Relaxed structures from a DFT study of the etch step (*Ge)3Ge(NH2) + H2O(g) → (*Ge)2Ge(NH2)(OH) + *GeH (H2O breaking the Ge-Ge back bond) on Ge(111), with one H on each top Ge atom

They can include metastable forms, forms that only their symmetry keeps from distorting, and reference structures, such as a clean host or a free molecule. Many lattices were held, and may come from another functional. Learned potentials proposed many of the starting structures, and made any amorphous part.

A slab (54 Ge, 19 H and 1 N atoms), relaxed in r2SCAN+rVV10 with the first 27 atoms held:
74
Lattice="11.9997 0 0 -5.9999 10.3921 0 0 0 22.5" pbc="T T F"
H 0 0 6
H 4 0 6
H 8 0 6
H -2 3.464 6
H 2 3.464 6
H 6 3.464 6
H -4 6.928 6
H 0 6.928 6
H 4 6.928 6
Ge 0 0 7.541
Ge 4 0 7.541
Ge 8 0 7.541
Ge -2 3.464 7.541
Ge 2 3.464 7.541
Ge 6 3.464 7.541
Ge -4 6.928 7.541
Ge 0 6.928 7.541
Ge 4 6.928 7.541
Ge 0 2.309 8.358
Ge 4 2.309 8.358
Ge 8 2.309 8.358
Ge -2 5.773 8.358
Ge 2 5.773 8.358
Ge 6 5.773 8.358
Ge -4 9.237 8.358
Ge 0 9.237 8.358
Ge 4 9.237 8.358
Ge 0.004 2.312 10.801
Ge 4.002 2.306 10.798
Ge 8.002 2.311 10.801
Ge -1.997 5.775 10.801
Ge 2.004 5.776 10.798
Ge 6.003 5.771 10.798
Ge -3.998 9.239 10.8
Ge 0.001 9.241 10.801
Ge 4.001 9.242 10.8
Ge 2.004 1.156 11.626
Ge 6.004 1.157 11.625
Ge 10.005 1.158 11.625
Ge 0.006 4.621 11.622
Ge 4.003 4.616 11.612
Ge 8.005 4.62 11.622
Ge -1.997 8.083 11.625
Ge 2.003 8.085 11.618
Ge 6.002 8.08 11.614
Ge 2.001 1.156 14.071
Ge 6.004 1.154 14.07
Ge 10.006 1.157 14.071
Ge 0.007 4.621 14.066
Ge 4.001 4.632 14.054
Ge 8.001 4.618 14.066
Ge -1.997 8.084 14.072
Ge 2.001 8.095 14.061
Ge 6.006 8.089 14.056
Ge 2.01 3.468 14.847
Ge 5.997 3.464 14.843
Ge -3.998 6.927 14.848
Ge 0.008 6.931 14.85
Ge 0.006 -0.001 14.857
Ge 4.003 0.001 14.853
Ge 8.006 0.005 14.855
Ge -1.993 3.469 14.85
Ge 4.003 6.95 14.85
H 8.002 0.003 16.405
H -1.99 3.472 16.402
H 2.01 3.471 16.399
H 6.003 3.466 16.396
H 0.014 6.926 16.402
H 7.998 6.925 16.401
H -5.985 10.387 16.406
H -1.992 10.389 16.404
N 4 7.128 16.705
H 4.751 6.608 17.149
H 3.126 6.814 17.117

A slab (54 Ge, 19 H and 1 N atoms), relaxed in r2SCAN+rVV10 with the first 27 atoms held:
74
Lattice="11.9997 0 0 -5.9999 10.3921 0 0 0 27.5" pbc="T T F"
H 0 0 6
H 4 0 6
H 8 0 6
H -2 3.464 6
H 2 3.464 6
H 6 3.464 6
H -4 6.928 6
H 0 6.928 6
H 4 6.928 6
Ge 0 0 7.541
Ge 4 0 7.541
Ge 8 0 7.541
Ge -2 3.464 7.541
Ge 2 3.464 7.541
Ge 6 3.464 7.541
Ge -4 6.928 7.541
Ge 0 6.928 7.541
Ge 4 6.928 7.541
Ge 0 2.309 8.358
Ge 4 2.309 8.358
Ge 8 2.309 8.358
Ge -2 5.773 8.358
Ge 2 5.773 8.358
Ge 6 5.773 8.358
Ge -4 9.237 8.358
Ge 0 9.237 8.358
Ge 4 9.237 8.358
Ge 0.004 2.313 10.796
Ge 4 2.309 10.795
Ge 8.001 2.308 10.794
Ge -1.997 5.773 10.795
Ge 2.001 5.777 10.797
Ge 6 5.773 10.794
Ge -3.999 9.238 10.793
Ge 0.002 9.238 10.795
Ge 4.003 9.237 10.794
Ge 2.002 1.154 11.616
Ge 6.002 1.155 11.615
Ge 10.004 1.154 11.61
Ge 0.005 4.621 11.621
Ge 4.001 4.617 11.613
Ge 8.002 4.617 11.608
Ge -1.998 8.082 11.611
Ge 2.004 8.085 11.617
Ge 6.003 8.081 11.611
Ge 8.002 4.619 14.049
Ge 6.001 1.149 14.059
Ge 2.001 1.156 14.059
Ge 10.004 1.153 14.051
Ge 0.002 4.621 14.065
Ge 3.996 4.605 14.055
Ge -1.998 8.081 14.054
Ge 1.994 8.078 14.06
Ge 5.989 8.073 14.053
Ge -1.999 3.462 14.841
Ge 6.005 3.461 14.837
Ge -4.002 6.929 14.83
Ge 3.982 6.907 14.847
Ge -2 10.388 14.844
Ge 2.007 10.388 14.839
Ge 6.004 10.383 14.834
Ge 1.999 3.46 14.855
Ge -0.002 6.929 14.855
H 2.006 3.45 16.403
H 6.01 3.464 16.39
H 9.997 3.457 16.391
H -3.996 6.92 16.382
H -0.009 6.934 16.404
H -1.995 10.384 16.395
H 2.012 10.39 16.391
H 6.001 10.386 16.386
N 3.823 6.804 16.7
H 4.56 6.246 17.12
H 3.84 7.716 17.147

A slab (54 Ge, 21 H, 1 N and 1 O atoms), relaxed in r2SCAN+rVV10 with the first 27 atoms held:
77
Lattice="11.9997 0 0 -5.9999 10.3921 0 0 0 27.5" pbc="T T F"
H 0 0 6
H 4 0 6
H 8 0 6
H -2 3.464 6
H 2 3.464 6
H 6 3.464 6
H -4 6.928 6
H 0 6.928 6
H 4 6.928 6
Ge 0 0 7.541
Ge 4 0 7.541
Ge 8 0 7.541
Ge -2 3.464 7.541
Ge 2 3.464 7.541
Ge 6 3.464 7.541
Ge -4 6.928 7.541
Ge 0 6.928 7.541
Ge 4 6.928 7.541
Ge 0 2.309 8.358
Ge 4 2.309 8.358
Ge 8 2.309 8.358
Ge -2 5.773 8.358
Ge 2 5.773 8.358
Ge 6 5.773 8.358
Ge -4 9.237 8.358
Ge 0 9.237 8.358
Ge 4 9.237 8.358
Ge 0.002 2.309 10.794
Ge 3.999 2.313 10.8
Ge 7.999 2.309 10.793
Ge -2 5.774 10.792
Ge 2.007 5.766 10.798
Ge 5.992 5.766 10.797
Ge -3.997 9.239 10.793
Ge -0.001 9.238 10.793
Ge 3.999 9.238 10.793
Ge 2.002 1.153 11.616
Ge 6 1.154 11.612
Ge 10.002 1.154 11.609
Ge 0.001 4.618 11.608
Ge 8.001 4.618 11.604
Ge -1.998 8.081 11.613
Ge 2 8.078 11.603
Ge 6.003 8.079 11.597
Ge 4 4.616 11.653
Ge 0.01 4.611 14.048
Ge 8.003 4.609 14.043
Ge 2 8.081 14.043
Ge 6.016 8.082 14.033
Ge 2.006 1.159 14.059
Ge 6.001 1.156 14.053
Ge 10.004 1.152 14.051
Ge 4.003 4.607 14.109
Ge -1.995 8.085 14.056
Ge 4.004 0 14.845
Ge -1.992 3.463 14.834
Ge -3.993 6.918 14.829
Ge 0.006 6.92 14.834
Ge 4.014 6.944 14.834
Ge -5.992 10.386 14.83
Ge 2.003 10.387 14.829
Ge 1.995 3.457 14.873
Ge 6.019 3.455 14.86
H 1.954 3.435 16.414
H 6.077 3.428 16.403
H -1.994 3.459 16.384
H 0.018 6.923 16.386
H 7.992 6.922 16.382
H -1.99 10.388 16.396
H 2.01 10.378 16.381
H 6.002 10.37 16.383
N 4.059 6.994 16.726
H 3.201 7.386 17.105
H 4.817 7.587 17.051
H 4.051 5.292 17.536
O 3.91 4.389 17.897
H 4.648 4.245 18.496

A slab (54 Ge, 21 H, 1 N and 1 O atoms), relaxed in r2SCAN+rVV10 with the first 27 atoms held:
77
Lattice="11.9997 0 0 -5.9999 10.3921 0 0 0 27.5" pbc="T T F"
H 0 0 6
H 4 0 6
H 8 0 6
H -2 3.464 6
H 2 3.464 6
H 6 3.464 6
H -4 6.928 6
H 0 6.928 6
H 4 6.928 6
Ge 0 0 7.541
Ge 4 0 7.541
Ge 8 0 7.541
Ge -2 3.464 7.541
Ge 2 3.464 7.541
Ge 6 3.464 7.541
Ge -4 6.928 7.541
Ge 0 6.928 7.541
Ge 4 6.928 7.541
Ge 0 2.309 8.358
Ge 4 2.309 8.358
Ge 8 2.309 8.358
Ge -2 5.773 8.358
Ge 2 5.773 8.358
Ge 6 5.773 8.358
Ge -4 9.237 8.358
Ge 0 9.237 8.358
Ge 4 9.237 8.358
Ge 4.002 2.239 10.745
Ge -0.002 2.324 10.794
Ge 8.003 2.323 10.793
Ge -1.996 5.788 10.797
Ge 2.014 5.768 10.796
Ge 5.988 5.767 10.797
Ge -4.032 9.215 10.819
Ge 0.029 9.219 10.815
Ge 4 9.244 10.814
Ge 4.002 4.526 11.498
Ge 1.994 1.15 11.588
Ge 6.012 1.15 11.592
Ge 10.001 1.17 11.618
Ge 0.006 4.636 11.618
Ge 8.003 4.636 11.612
Ge -1.999 8.099 11.622
Ge 2.038 8.066 11.685
Ge 5.96 8.064 11.699
Ge 4.016 4.563 13.893
Ge 2.042 1.271 14.013
Ge 5.985 1.252 14.021
H 4.043 6.097 13.962
Ge 10.004 1.212 14.061
Ge 0.007 4.687 14.063
Ge 8.012 4.684 14.056
Ge -1.993 8.149 14.065
Ge 2.003 8.16 14.16
Ge 6.022 8.172 14.18
Ge 0.073 0.135 14.815
Ge 4.007 0.079 14.827
Ge 7.955 0.113 14.829
Ge -1.99 3.523 14.842
Ge 6 3.55 14.816
Ge 2.029 3.564 14.826
Ge -3.971 6.983 14.885
Ge -0.006 6.989 14.877
Ge 4.009 7.614 15.501
H 4.006 0.101 16.378
H 0.127 0.217 16.366
H 7.913 0.189 16.379
H -1.992 3.516 16.393
H 2.101 3.52 16.368
H 5.932 3.526 16.361
O 3.892 6.02 16.353
H -3.917 6.936 16.433
H -0.052 6.949 16.426
H 4.365 9.606 16.921
N 4.105 8.636 17.057
H 4.172 6.179 17.264
H 3.223 8.627 17.562

A slab (54 Ge, 21 H, 1 N and 1 O atoms), relaxed in r2SCAN+rVV10 with the first 27 atoms held:
77
Lattice="11.9997 0 0 -5.9999 10.3921 0 0 0 27.5" pbc="T T F"
H 0 0 6
H 4 0 6
H 8 0 6
H -2 3.464 6
H 2 3.464 6
H 6 3.464 6
H -4 6.928 6
H 0 6.928 6
H 4 6.928 6
Ge 0 0 7.541
Ge 4 0 7.541
Ge 8 0 7.541
Ge -2 3.464 7.541
Ge 2 3.464 7.541
Ge 6 3.464 7.541
Ge -4 6.928 7.541
Ge 0 6.928 7.541
Ge 4 6.928 7.541
Ge 0 2.309 8.358
Ge 4 2.309 8.358
Ge 8 2.309 8.358
Ge -2 5.773 8.358
Ge 2 5.773 8.358
Ge 6 5.773 8.358
Ge -4 9.237 8.358
Ge 0 9.237 8.358
Ge 4 9.237 8.358
Ge 0 2.314 10.797
Ge 3.999 2.31 10.795
Ge 7.997 2.307 10.794
Ge -1.996 5.766 10.796
Ge 1.995 5.773 10.801
Ge 5.998 5.77 10.793
Ge -3.996 9.237 10.787
Ge 0 9.234 10.796
Ge 3.997 9.238 10.794
Ge 1.999 1.151 11.605
Ge 5.999 1.152 11.615
Ge 10.001 1.155 11.61
Ge 0.002 4.618 11.641
Ge 3.999 4.619 11.617
Ge 8 4.615 11.61
Ge -2.001 8.076 11.605
Ge 2.002 8.08 11.622
Ge 6.003 8.083 11.593
Ge 2 1.153 14.043
Ge -1.996 8.077 14.045
Ge 5.999 8.077 14.028
Ge 5.996 1.147 14.06
Ge 10 1.154 14.052
Ge 0.002 4.618 14.092
Ge 3.989 4.595 14.063
Ge 8 4.614 14.052
Ge 1.982 8.076 14.068
Ge 6.002 3.459 14.841
Ge -4.001 6.928 14.823
Ge 3.996 6.915 14.812
Ge -2.007 10.384 14.834
Ge 2.004 10.388 14.841
Ge 6.004 10.382 14.822
Ge 1.996 3.445 14.867
Ge 9.997 3.458 14.856
Ge -0.013 6.928 14.872
H 8.011 0.002 16.394
H 2.023 3.408 16.409
H 9.979 3.445 16.406
H 6.01 3.462 16.394
H 7.993 6.93 16.376
H -0.03 6.962 16.413
H -2.007 10.38 16.385
H 6.008 10.372 16.375
N 3.961 6.882 16.703
H 4.789 6.407 17.058
H 3.997 7.831 17.071
H 2.474 6.038 17.496
O 1.682 5.59 17.87
H 1.822 5.596 18.821

A slab (54 Ge, 21 H, 1 N and 1 O atoms), relaxed in r2SCAN+rVV10 with the first 27 atoms held:
77
Lattice="11.9997 0 0 -5.9999 10.3921 0 0 0 27.5" pbc="T T F"
H 0 0 6
H 4 0 6
H 8 0 6
H -2 3.464 6
H 2 3.464 6
H 6 3.464 6
H -4 6.928 6
H 0 6.928 6
H 4 6.928 6
Ge 0 0 7.541
Ge 4 0 7.541
Ge 8 0 7.541
Ge -2 3.464 7.541
Ge 2 3.464 7.541
Ge 6 3.464 7.541
Ge -4 6.928 7.541
Ge 0 6.928 7.541
Ge 4 6.928 7.541
Ge 0 2.309 8.358
Ge 4 2.309 8.358
Ge 8 2.309 8.358
Ge -2 5.773 8.358
Ge 2 5.773 8.358
Ge 6 5.773 8.358
Ge -4 9.237 8.358
Ge 0 9.237 8.358
Ge 4 9.237 8.358
Ge 0.002 2.31 10.794
Ge 4 2.304 10.792
Ge 8 2.308 10.792
Ge -2 5.774 10.794
Ge 2.001 5.774 10.793
Ge 6.004 5.781 10.797
Ge -4.005 9.235 10.8
Ge -0.004 9.237 10.792
Ge 4.008 9.235 10.797
Ge 2.001 1.154 11.616
Ge 6.002 1.152 11.612
Ge 10.001 1.153 11.608
Ge 0.003 4.619 11.611
Ge 4.005 4.615 11.599
Ge 8.001 4.616 11.606
Ge -2.001 8.082 11.613
Ge 2.002 8.085 11.599
Ge 6.001 8.081 11.649
Ge 10.01 1.15 14.048
Ge 4.007 4.601 14.038
Ge 8.007 4.626 14.045
Ge 1.995 8.084 14.037
Ge 1.996 1.145 14.058
Ge 5.998 1.148 14.056
Ge 0.003 4.616 14.053
Ge -2.005 8.081 14.055
Ge 6.008 8.082 14.102
Ge 2.006 3.457 14.833
Ge 6.015 3.46 14.83
Ge 10 3.459 14.831
Ge 0.001 6.928 14.83
Ge 3.984 6.909 14.824
Ge -2 10.388 14.848
Ge 2.008 10.39 14.83
Ge 0 0.004 14.871
Ge -3.988 6.919 14.868
H -0.003 0.046 16.412
H -1.996 3.459 16.382
H 2.016 3.464 16.387
H 6.007 3.466 16.383
H -3.95 6.886 16.409
H 0.015 6.93 16.383
H -1.993 10.387 16.397
H 2.012 10.378 16.383
N 3.934 6.878 16.718
H 3.895 5.921 17.058
H 3.093 7.34 17.057
H 5.423 7.693 17.517
O 6.239 8.124 17.858
H 6.049 8.314 18.781

A slab (54 Ge, 21 H, 1 N and 1 O atoms), relaxed in r2SCAN+rVV10 with the first 27 atoms held:
77
Lattice="11.9997 0 0 -5.9999 10.3921 0 0 0 27.5" pbc="T T F"
H 0 0 6
H 4 0 6
H 8 0 6
H -2 3.464 6
H 2 3.464 6
H 6 3.464 6
H -4 6.928 6
H 0 6.928 6
H 4 6.928 6
Ge 0 0 7.541
Ge 4 0 7.541
Ge 8 0 7.541
Ge -2 3.464 7.541
Ge 2 3.464 7.541
Ge 6 3.464 7.541
Ge -4 6.928 7.541
Ge 0 6.928 7.541
Ge 4 6.928 7.541
Ge 0 2.309 8.358
Ge 4 2.309 8.358
Ge 8 2.309 8.358
Ge -2 5.773 8.358
Ge 2 5.773 8.358
Ge 6 5.773 8.358
Ge -4 9.237 8.358
Ge 0 9.237 8.358
Ge 4 9.237 8.358
Ge -0.001 2.312 10.797
Ge 4 2.307 10.786
Ge 8.001 2.307 10.795
Ge -1.997 5.77 10.795
Ge 2 5.776 10.797
Ge 6.002 5.776 10.795
Ge -4.002 9.232 10.794
Ge 0.003 9.231 10.795
Ge 4.004 9.233 10.799
Ge 2.002 1.151 11.598
Ge 5.999 1.151 11.6
Ge 10.003 1.151 11.619
Ge 0.004 4.619 11.624
Ge 4.002 4.614 11.6
Ge 8.002 4.616 11.609
Ge -2 8.079 11.61
Ge 2.006 8.082 11.63
Ge 6.001 8.08 11.632
Ge 2.012 1.162 14.036
Ge 5.993 1.156 14.039
Ge 3.998 4.605 14.035
Ge 10.003 1.155 14.068
Ge 0.004 4.618 14.07
Ge 8.002 4.62 14.052
Ge -1.996 8.078 14.051
Ge 2.003 8.068 14.077
Ge 5.984 8.061 14.081
Ge -2 3.465 14.85
Ge 2.007 3.46 14.845
Ge 6.001 3.462 14.827
Ge -3.994 6.929 14.843
Ge -5.978 10.387 14.814
Ge -1.999 10.388 14.83
Ge 1.989 10.39 14.822
Ge -0.003 6.927 14.857
Ge 3.98 6.883 14.885
H 4.004 0.004 16.38
H 7.925 0.045 16.377
H 0.094 0.05 16.37
H 2.023 3.438 16.393
H 5.999 3.456 16.379
H 9.995 3.461 16.401
H -3.973 6.913 16.394
H -0.021 6.929 16.405
N 3.803 6.689 16.712
H 4.455 6.013 17.096
H 3.901 7.568 17.223
H 4.755 9.912 17.587
H 3.238 9.92 17.736
O 4.025 9.423 17.988

A slab (54 Ge, 21 H, 1 N and 1 O atoms), relaxed in r2SCAN+rVV10 with the first 27 atoms held:
77
Lattice="11.9997 0 0 -5.9999 10.3921 0 0 0 27.5" pbc="T T F"
H 0 0 6
H 4 0 6
H 8 0 6
H -2 3.464 6
H 2 3.464 6
H 6 3.464 6
H -4 6.928 6
H 0 6.928 6
H 4 6.928 6
Ge 0 0 7.541
Ge 4 0 7.541
Ge 8 0 7.541
Ge -2 3.464 7.541
Ge 2 3.464 7.541
Ge 6 3.464 7.541
Ge -4 6.928 7.541
Ge 0 6.928 7.541
Ge 4 6.928 7.541
Ge 0 2.309 8.358
Ge 4 2.309 8.358
Ge 8 2.309 8.358
Ge -2 5.773 8.358
Ge 2 5.773 8.358
Ge 6 5.773 8.358
Ge -4 9.237 8.358
Ge 0 9.237 8.358
Ge 4 9.237 8.358
Ge 0.001 2.317 10.797
Ge 4.001 2.309 10.795
Ge 7.999 2.308 10.794
Ge -1.992 5.768 10.798
Ge 1.996 5.773 10.802
Ge 5.999 5.77 10.793
Ge -3.997 9.237 10.784
Ge 0.002 9.237 10.796
Ge 3.997 9.238 10.794
Ge 2 1.15 11.601
Ge 6.002 1.154 11.618
Ge 10.003 1.156 11.608
Ge 0.004 4.618 11.649
Ge 3.999 4.618 11.617
Ge 8.003 4.617 11.608
Ge -2.001 8.081 11.601
Ge 2.003 8.082 11.623
Ge 6.004 8.082 11.59
Ge 2.002 1.153 14.038
Ge -1.996 8.082 14.038
Ge 6.003 8.08 14.023
Ge 5.999 1.15 14.064
Ge 10.003 1.156 14.051
Ge 0.006 4.624 14.104
Ge 3.996 4.601 14.064
Ge 8.005 4.616 14.051
Ge 1.984 8.08 14.07
Ge 8.008 0 14.844
Ge 6.008 3.462 14.844
Ge -3.998 6.93 14.819
Ge 4.002 6.922 14.811
Ge -5.994 10.384 14.82
Ge -2.006 10.385 14.835
Ge 2.003 3.444 14.862
Ge 10 3.46 14.857
Ge -0.015 6.938 14.873
H 8.018 0.009 16.396
H 2.04 3.365 16.403
H 9.972 3.44 16.406
H 6.013 3.469 16.398
H -4.004 6.935 16.372
H -0.054 6.995 16.411
H -5.988 10.373 16.373
H -2.009 10.38 16.386
N 3.979 6.888 16.701
H 4.821 6.438 17.055
H 3.981 7.834 17.076
H 2.468 6.064 17.445
O 1.628 5.677 17.782
H 1.904 4.98 18.385

A slab (54 Ge, 21 H, 1 N and 1 O atoms), relaxed in r2SCAN+rVV10 with the first 27 atoms held:
77
Lattice="11.9997 0 0 -5.9999 10.3921 0 0 0 27.5" pbc="T T F"
H 0 0 6
H 4 0 6
H 8 0 6
H -2 3.464 6
H 2 3.464 6
H 6 3.464 6
H -4 6.928 6
H 0 6.928 6
H 4 6.928 6
Ge 0 0 7.541
Ge 4 0 7.541
Ge 8 0 7.541
Ge -2 3.464 7.541
Ge 2 3.464 7.541
Ge 6 3.464 7.541
Ge -4 6.928 7.541
Ge 0 6.928 7.541
Ge 4 6.928 7.541
Ge 0 2.309 8.358
Ge 4 2.309 8.358
Ge 8 2.309 8.358
Ge -2 5.773 8.358
Ge 2 5.773 8.358
Ge 6 5.773 8.358
Ge -4 9.237 8.358
Ge 0 9.237 8.358
Ge 4 9.237 8.358
Ge 3.998 2.235 10.744
Ge -0.001 2.32 10.794
Ge 8.004 2.323 10.794
Ge -1.998 5.782 10.797
Ge 2.015 5.768 10.798
Ge 5.988 5.764 10.796
Ge -4.027 9.21 10.815
Ge 0.034 9.212 10.817
Ge 4.004 9.246 10.815
Ge 4.002 4.523 11.496
Ge 1.992 1.143 11.592
Ge 6.01 1.147 11.586
Ge 10.002 1.17 11.622
Ge 0.006 4.632 11.615
Ge 8.001 4.634 11.616
Ge -1.996 8.093 11.621
Ge 2.047 8.065 11.697
Ge 5.965 8.062 11.69
Ge 4 4.561 13.893
Ge 2.024 1.255 14.021
Ge 5.964 1.267 14.011
H 3.992 6.097 13.958
Ge 10.002 1.215 14.066
Ge -0.002 4.686 14.06
Ge 8.003 4.685 14.061
Ge -2 8.149 14.064
Ge 1.985 8.173 14.176
Ge 6.008 8.164 14.167
Ge 0.056 0.118 14.832
Ge 4.001 0.079 14.827
Ge 7.934 0.134 14.813
Ge -1.998 3.526 14.847
Ge 2.014 3.554 14.819
Ge 5.987 3.558 14.822
Ge -3.981 6.987 14.882
Ge -0.019 6.986 14.886
Ge 3.996 7.622 15.5
H 4.009 0.088 16.378
H 0.103 0.193 16.381
H 7.881 0.214 16.363
H -1.994 3.513 16.398
H 2.082 3.53 16.363
H 5.924 3.521 16.364
O 4.097 6.032 16.361
H -3.929 6.944 16.431
H -0.063 6.94 16.434
H 3.65 9.619 16.921
N 3.902 8.646 17.054
H 3.808 6.198 17.268
H 4.785 8.629 17.557

A slab (54 Ge, 21 H, 1 N and 1 O atoms), relaxed in r2SCAN+rVV10 with the first 27 atoms held:
77
Lattice="11.9997 0 0 -5.9999 10.3921 0 0 0 27.5" pbc="T T F"
H 0 0 6
H 4 0 6
H 8 0 6
H -2 3.464 6
H 2 3.464 6
H 6 3.464 6
H -4 6.928 6
H 0 6.928 6
H 4 6.928 6
Ge 0 0 7.541
Ge 4 0 7.541
Ge 8 0 7.541
Ge -2 3.464 7.541
Ge 2 3.464 7.541
Ge 6 3.464 7.541
Ge -4 6.928 7.541
Ge 0 6.928 7.541
Ge 4 6.928 7.541
Ge 0 2.309 8.358
Ge 4 2.309 8.358
Ge 8 2.309 8.358
Ge -2 5.773 8.358
Ge 2 5.773 8.358
Ge 6 5.773 8.358
Ge -4 9.237 8.358
Ge 0 9.237 8.358
Ge 4 9.237 8.358
Ge -0.057 9.272 10.744
Ge 0.01 2.304 10.797
Ge 3.996 2.34 10.815
Ge 8.016 2.301 10.794
Ge -1.988 5.764 10.795
Ge 2.004 5.784 10.796
Ge 6.007 5.763 10.814
Ge -4.036 9.22 10.818
Ge 3.993 9.226 10.798
Ge 1.925 8.124 11.496
Ge 2.012 1.146 11.62
Ge 10.018 1.141 11.617
Ge 6.002 1.164 11.591
Ge 0.02 4.611 11.617
Ge 8.017 4.606 11.62
Ge -2.005 8.079 11.586
Ge 4.007 4.653 11.689
Ge 5.969 8.049 11.696
Ge 1.953 8.114 13.892
Ge 6.079 1.086 14.019
H 3.289 7.355 13.968
Ge -1.88 8.057 14.011
Ge 2.061 1.121 14.062
Ge 10.065 1.122 14.061
Ge 0.063 4.582 14.063
Ge 8.057 4.586 14.063
Ge 4.074 4.572 14.165
Ge 6.093 8.047 14.175
Ge -1.939 3.432 14.846
Ge 6.083 3.357 14.831
Ge -3.841 6.914 14.813
Ge 0.095 6.892 14.821
Ge 2.075 10.337 14.816
Ge -1.926 10.353 14.824
Ge 2.052 3.418 14.881
Ge -5.933 10.377 14.885
Ge 4.607 6.587 15.493
H 0.058 0.047 16.433
H 6.13 3.277 16.379
H -1.946 3.435 16.397
H 1.996 3.393 16.43
H -3.741 6.919 16.363
H 0.101 6.968 16.364
O 3.183 7.292 16.36
H -1.915 10.341 16.375
H 2.024 10.287 16.36
H 6.518 5.896 16.909
N 5.544 6.145 17.043
H 3.475 7.447 17.268
H 5.098 5.373 17.53

A slab (54 Ge, 21 H, 1 N and 1 O atoms), relaxed in r2SCAN+rVV10 with the first 27 atoms held:
77
Lattice="11.9997 0 0 -5.9999 10.3921 0 0 0 27.5" pbc="T T F"
H 0 0 6
H 4 0 6
H 8 0 6
H -2 3.464 6
H 2 3.464 6
H 6 3.464 6
H -4 6.928 6
H 0 6.928 6
H 4 6.928 6
Ge 0 0 7.541
Ge 4 0 7.541
Ge 8 0 7.541
Ge -2 3.464 7.541
Ge 2 3.464 7.541
Ge 6 3.464 7.541
Ge -4 6.928 7.541
Ge 0 6.928 7.541
Ge 4 6.928 7.541
Ge 0 2.309 8.358
Ge 4 2.309 8.358
Ge 8 2.309 8.358
Ge -2 5.773 8.358
Ge 2 5.773 8.358
Ge 6 5.773 8.358
Ge -4 9.237 8.358
Ge 0 9.237 8.358
Ge 4 9.237 8.358
Ge -3.939 9.276 10.742
Ge -0.012 2.31 10.794
Ge 4.007 2.349 10.815
Ge 7.992 2.303 10.796
Ge -2.005 5.764 10.795
Ge 1.989 5.766 10.816
Ge 6.001 5.786 10.798
Ge 0.035 9.223 10.814
Ge 4.01 9.228 10.798
Ge 6.082 8.127 11.494
Ge 5.991 1.148 11.618
Ge 9.99 1.143 11.614
Ge 2.003 1.169 11.584
Ge -0.013 4.609 11.643
Ge 7.99 4.611 11.614
Ge -1.991 8.078 11.583
Ge 3.996 4.661 11.693
Ge 2.033 8.054 11.688
Ge 6.065 8.11 13.889
Ge 1.931 1.084 14.007
H 4.736 7.34 13.97
Ge -2.091 8.049 14.007
Ge 5.948 1.118 14.061
Ge 9.95 1.119 14.058
Ge -0.045 4.588 14.095
Ge 7.951 4.581 14.059
Ge 3.928 4.545 14.17
Ge 1.907 8.048 14.164
Ge -0.139 6.911 14.848
Ge 7.929 6.892 14.814
Ge -2.065 10.347 14.813
Ge 5.943 10.332 14.813
Ge 1.92 3.342 14.854
Ge 5.967 3.415 14.877
Ge 9.95 3.425 14.851
Ge 1.949 10.375 14.874
Ge 3.409 6.583 15.451
H 7.961 0.037 16.425
H 1.903 3.202 16.395
H 6.025 3.391 16.428
H 9.946 3.42 16.403
H -0.266 6.967 16.389
H 7.92 6.965 16.358
O 4.776 7.378 16.358
H -2.074 10.34 16.365
H 6.002 10.288 16.357
N 2.308 5.951 16.82
H 4.604 7.273 17.302
H 2.74 5.248 17.411
H 1.914 6.678 17.407

A slab (54 Ge, 21 H, 1 N and 1 O atoms), relaxed in r2SCAN+rVV10 with the first 27 atoms held:
77
Lattice="11.9997 0 0 -5.9999 10.3921 0 0 0 27.5" pbc="T T F"
H 0 0 6
H 4 0 6
H 8 0 6
H -2 3.464 6
H 2 3.464 6
H 6 3.464 6
H -4 6.928 6
H 0 6.928 6
H 4 6.928 6
Ge 0 0 7.541
Ge 4 0 7.541
Ge 8 0 7.541
Ge -2 3.464 7.541
Ge 2 3.464 7.541
Ge 6 3.464 7.541
Ge -4 6.928 7.541
Ge 0 6.928 7.541
Ge 4 6.928 7.541
Ge 0 2.309 8.358
Ge 4 2.309 8.358
Ge 8 2.309 8.358
Ge -2 5.773 8.358
Ge 2 5.773 8.358
Ge 6 5.773 8.358
Ge -4 9.237 8.358
Ge 0 9.237 8.358
Ge 4 9.237 8.358
Ge 4 2.238 10.744
Ge -0.001 2.322 10.795
Ge 8.005 2.322 10.796
Ge -1.998 5.785 10.798
Ge 2.015 5.769 10.8
Ge 5.988 5.765 10.798
Ge -4.025 9.214 10.816
Ge 0.036 9.213 10.818
Ge 4.005 9.245 10.816
Ge 4.003 4.524 11.5
Ge 1.993 1.148 11.592
Ge 6.011 1.148 11.588
Ge 10.005 1.169 11.625
Ge 0.005 4.634 11.617
Ge 8.002 4.634 11.619
Ge -1.994 8.095 11.621
Ge 2.048 8.065 11.7
Ge 5.968 8.063 11.69
Ge 4.003 4.563 13.896
Ge 2.029 1.259 14.023
Ge 5.964 1.267 14.015
H 3.991 6.099 13.96
Ge 10.005 1.213 14.07
Ge 0.003 4.684 14.063
Ge 8.009 4.685 14.064
Ge -1.992 8.146 14.064
Ge 1.99 8.174 14.18
Ge 6.015 8.167 14.165
Ge 0.062 0.121 14.834
Ge 4.003 0.075 14.829
Ge 7.935 0.136 14.817
Ge 2.021 3.556 14.826
Ge 5.991 3.56 14.825
Ge -1.993 3.524 14.85
Ge -3.975 6.988 14.883
Ge -0.012 6.984 14.89
Ge 4.006 7.626 15.5
H 4.011 0.084 16.38
H 0.11 0.194 16.384
H 7.882 0.217 16.368
H -1.991 3.511 16.402
H 2.088 3.532 16.371
H 5.928 3.521 16.368
O 4.115 6.036 16.358
H -3.927 6.948 16.432
H -0.06 6.94 16.438
H 3.586 9.603 16.928
N 3.915 8.652 17.053
H 3.855 6.21 17.272
H 4.815 8.703 17.522
